Computed values

| Formula | System | Theory | Remark | log10 of the reactive sticking coefficient at 300 °C |
|---|---|---|---|---|
| reaction Rh(C2H4)2(acac)* → Rh(C2H4)2* + acac* on Rh(111) precovered with 11.4 Al per nm² | 1.57 nm² cell, acac: acetylacetonate | harmonic transition-state theory on optB88-vdW//rev-vdW-DF2 | the same calculation in rev-vdW-DF2 missed its lab check on clean surfaces' barriers; the layer has a lower arrangement that the search missed; the surface itself rearranges; the search may have missed a lower arrangement of the layer; may be too fast, as any rise to the separated fragments isn't counted | 0.0 |